NiSi2 (Fm-3m) was studied in DFT (PBEsol), where its softest optical mode frequency at q = 0 (negative if unstable) equals 310.3 cm^-1, its e-ph coupling constant equals 0.269 and its mean free path le of conduction electrons at 300 K equals 13.48 nm. Within DD-r²SCANH, Cs2PtI2Br2 (Pmm2) is found to have a calculated direct gap Eg,dir of 4.335 eV. Hf2N4OSTi2 (Amm2) was studied in hybrid DFT (HSE06), where its atomic volume equals 16.9 Å³ per atom. Within r²SCAN+rVV10, AgAu5 (P4/mmm) is found to have a heat of formation of -0.03 eV per atom. Within PET-MAD-S 1.6 (machine-learned potential), Mo5Nb6W (Imm2) is found to have an atomic volume of 16.8 Å³ per atom. Within PET-OMat-S (machine-learned potential), TaTi5 (Cmmm) is found to have a softest optical mode frequency at q = 0 (negative if unstable) of -95.18 cm^-1. Within DFT (r2SCAN), CsLiMgTe2 (I-4m2) is found to have a heat of formation of -1.28 eV per atom. HgPbSSe (P3m1) was studied in DFT (r2SCAN), where its heat of formation equals -0.44 eV per atom. Cu3In2Sc2 (R-3m) was studied in MACE-MPA-0 (machine-learned potential) (remark: without LO-TO splitting), where its ω_max(Γ) equals 200 cm^-1. Within vdW-DF2, ε-iron (strained +1.5% in shear between [0001] and [1-100]) is found to have a softest optical mode frequency at q = 0 (negative if unstable) of 215.4 cm^-1. Al3Pd2Rh (P-3m1) was studied in TM, where its calculated energy band gap equals 0.00 eV. PSe4Y (P-1) was studied in r²SCAN+rVV10, where its CBM effective mass equals 0.75 m_0. Within DFT (PBEsol), Ga2GeRb2Si (P-6m2) is found to have a heat of formation of -0.13 eV per atom. CuTiW (I4mm) was studied in SevenNet-l3i5 (machine-learned potential) (remark: doubtful: it relaxed to a cell whose proportions differ from the given one's by over 8%), where its B0 equals 122 GPa. Within hybrid DFT (HSE06), S4Se3Zn7 (R3m) is found to have a calculated direct gap Eg,dir of 2.598 eV. Within DFT (r2SCAN), Hf2InN (R3m) is found to have a softest optical mode frequency at q = 0 (negative if unstable) of 79.05 cm^-1. Ag5Mg (P-62m) was studied in DFT (r2SCAN), where its atomic volume equals 17.4 Å³ per atom. CaCu2Si (R-3m) was studied in DFT (r2SCAN), where its a-axis lattice constant equals 4.084 Å, its c equals 14.83 Å, its crystal density equals 4.541 g cm⁻³ and its mean distance to the closest neighbouring atom equals 2.509 Å. Within HISS, Al3Co4Ge (P4/mmm) (biaxial ε∥ = -3%, (001) plane) is found to have a calculated energy band gap of 0.00 eV. BeAg2SnO4 (I-4) (on the lattice of BeAg2GeO4) was studied in hybrid DFT (HSE06), where its calculated energy band gap equals 1.36 eV. Within DFT (r2SCAN), Cd3PbS3Te (P3m1) (remark: without LO-TO splitting) is found to have an ω_max(Γ) of 288 cm^-1. CaCl8SrZn2 (I-4) was studied in optB88-vdW, where its hole effective mass (harmonic mean over directions) equals 1.684 m_0, its GH equals 15.24 GPa, its Hill Young's modulus EH equals 40.61 GPa, its maximum zone-centre phonon frequency ω_max of the modelled cell equals 287.4 cm^-1, its isotropic Poisson ratio (VRH) equals 0.332 and its polycrystalline longitudinal sound velocity equals 4.453 km/s. Within DFT (LDA), AgBaSi (P6_3/mmc) (constrained to the BaCuSi lattice) is found to have an average DOS within approximately ±0.2 eV of the Fermi level of 0.603 states/eV per atom. Within OFR2, LuN4Zr3 (Pm-3m) is found to have an average DOS within approximately ±0.2 eV of the Fermi level of 0.278 states/eV per atom. Within DFT (r2SCAN), GaO (Immm) (at 2 GPa) (remark: without LO-TO splitting) is found to have an ω_max(Γ) of 601 cm^-1. Within DFT (PBEsol), BeMgP4Si2 (I-4) (remark: doubtful) is found to have a ⟨ε∞⟩ of 9.542 and an orientationally averaged refractive index in the long-wavelength limit of 3.089. silver tetraiodozincate (Ag2ZnI4) (P-42m) was studied in TM, where its atomic volume equals 34.6 Å³ per atom. Within DFT (r2SCAN), Ag2LuSe6Sr2Y (Cm) (remark: doubtful) is found to have a ⟨ε∞⟩ of 6.750 and an orientationally averaged refractive index in the long-wavelength limit of 2.598. Within r²SCAN+D3(BJ)-ATM, I4KRb3 (Cmmm) ((001)-plane biaxial strain: -3%, cell clamped out of plane) is found to have a softest optical mode frequency at q = 0 (negative if unstable) of 19.29 cm^-1, a ⟨ε∞⟩ of 2.792 and an orientationally averaged refractive index in the long-wavelength limit of 1.671. BiLaO2Se (P2_1/m) (under uniaxial strain of +3% in the [001] direction) was studied in DFT (r2SCAN), where its maximum first-shell La–neighbour separation r_max equals 2.442 Å and its average transverse strain equals -0.972 %. Within DFT (r2SCAN), CrSiY (P4/nmm) (remark: not the ground state; doubtful) is found to have a crystal density of 5.189 g cm⁻³, a mean distance to the closest neighbouring atom of 2.595 Å, an a-axis lattice constant of 3.790 Å, a c of 7.531 Å and a mean distance between the chromium site and the 4 closest atoms of 2.455 Å. Within DFT (r2SCAN), MgNiP (P4/nmm) is found to have a basal-plane ρe-ph at 300 K of 24.52 uOhm cm, a phonon-limited resistivity along the c axis at 300 K of 32.43 uOhm cm, an e-ph coupling constant of 0.372 and a mean free path le of conduction electrons at 300 K of 5.604 nm.